Computed values

NbV₂Pd₃ in P4/mmm, tetragonal by rVV10 -> volume 15.2 Å³/atom